{"formula": "GaN", "case": "iron on the gallium site complexed with fluorine on the nitrogen site, charge +2, Cs symmetry", "xc": "PBEsol at r2SCAN's lattice", "F–Fe bond length at the defect (72-site supercell, single k-point) [Å]": 2.143}